First-principles data

At the r²SCAN+rVV10 level, Gd-doped tetragonal (P42/nmc) ZrO₂ with Gd on 6.25% of cation sites and compensating vacancies on 1.56% of O sites (clamped to the polar phase's (001) plane at +1% biaxial strain, in its own lowest orientation, one quasi-random Zr30Gd2O63 cell) shows an effective coordination number of gadolinium of 7.6, a mean bond length at Gd sites of 2.356 angstrom, an effective coordination number of zirconium of 6.2, a mean bond length at Zr sites of 2.146 angstrom, an effective coordination number of oxygen of 3.2 and a mean bond length at O sites of 2.156 angstrom. At the r²SCAN+rVV10 level, vacancy-compensated Gd-doped Pca2₁ Hf₀.₅Zr₀.₅O₂, Gd on 6.25% of cation sites and vacancies on 1.56% of O sites ((001) film at +3% biaxial strain, one quasi-random Hf15Zr15Gd2O63 cell) shows an effective coordination number of gadolinium of 6.4, a mean bond length at Gd sites of 2.320 angstrom, an effective coordination number of hafnium of 6.4, a mean bond length at Hf sites of 2.142 angstrom, an effective coordination number of zirconium of 6.2 and a mean bond length at Zr sites of 2.150 angstrom.